Computed values

Formula  System  Theory  Remark  Carbon absorption energy from CH4 gas with release of 2 H2 to the gas phase (positive = endothermic) [eV]  Energy referenced to carbon adsorbed on the surface [eV]
subsurface C_i at the Si-terminated C49-TiSi2(021) surface  axes a < c < b, 1.2 C atoms/nm², most stable site 2.37 to 4.73 Å deep  r2SCAN+rVV10 on rescaled rev-vdW-DF2 geometries  the same calculation in rev-vdW-DF2 missed its lab check on pure metals; the real surface would probably be partly covered by its own adatoms  3.30  1.92